Computed values

| crystal | space group | functional | result |
|---|---|---|---|
| sodium chromium selenide (NaCr3Se3) | #176 | r²SCAN | volume 21 Å³ per atom |
| Hf2Ni2Ga intermetallic | #127 | r²SCAN | absorption of a small sphere in water (400 to 700 nm) 14 μm²/μm³; absorption of a small sphere in water (700 to 1350 nm) 4.3 μm²/μm³ |
| CuCoP2O7 | #1 | r²SCAN+U shifted to the HSE06 gap | onset of direct absorption at 1 per μm 3.12 eV; calculated onset above band gap 0.03 eV; onset of direct absorption at 10 per μm 3.68 eV; direct absorption at 589 nm 0.00 per μm; efficiency of an ideal solar cell 0.5 μm thick by direct absorption 3.2 % |
| CaNi(SeO4)2 | #148 | r²SCAN+U | mean Bader charge (Ca) 1.71 e; mean Bader charge (Ni) 1.44 e; mean Bader charge (Se) 2.94 e; mean Bader charge (O) -1.13 e |
| ZnV3O8 | Cm | r²SCAN+U | magnetisation 0.085 T |
| Pb4SnSe5 | R-3m | r²SCAN+rVV10 | field gradient Vzz (Sn) 0.29 ×10²¹ V/m²; field gradient's asymmetry (Sn) 0.00 |
| chromium iridium phosphide (CrIrP) | #62 | r²SCAN | plasma frequency 0.35 eV; rms Fermi velocity 1.46 ×10⁵ m/s; resistivity times mean free path 679 ×10⁻¹⁶ Ω m²; lowest plasma frequency 0.33 eV; highest plasma frequency 0.37 eV; resistivity times mean free path along best axis 535 ×10⁻¹⁶ Ω m² |
| V3ZnC | Cmcm | r²SCAN | bulk modulus 180 GPa |
| MgPd4Pt3 | C2/m | r²SCAN | permittivity at 633 nm (ε1) -14; permittivity at 633 nm (ε2) 21 |
| Y2ScZn3 intermetallic | #123 | r²SCAN | elastic constant (C11) 103 GPa; elastic constant (C12) 52.4 GPa; elastic constant (C13) 54.1 GPa; elastic constant (C33) 108 GPa; elastic constant (C44) 54.4 GPa; elastic constant (C66) 57.7 GPa |
| Li4HP5O15 | #2 | r²SCAN | electron mass (at 9° from c) 0.50 m_e; electron mass (at 8° from [110]) 0.56 m_e; electron mass (at 9° from [1−10]) 0.72 m_e |
| sodium uranium molybdenum oxide (Na2UMoO6) | #14 | r²SCAN+U | magnetisation 0.18 T |
| AgScF4 | Cmmm | HSE06 | calculated band gap 4.6 eV |
| Ba2CaPt4Bi3 intermetallic | #115 | r²SCAN+rVV10 | interband ε2 (0.5 eV) 44; interband ε2 (0.75 eV) 36; interband ε2 (1 eV) 20; interband ε2 (1.25 eV) 15; interband ε2 (1.5 eV) 13; interband ε2 (2 eV) 15 |
| KLi2AsBr6 | #148 | HSE06 | calculated least direct gap 4.08 eV; calculated band gap with spin-orbit coupling 3.89 eV |
| WCo2Ni intermetallic | #139 | r²SCAN | permittivity at 633 nm (ε1) 17; permittivity at 633 nm (ε2) 29 |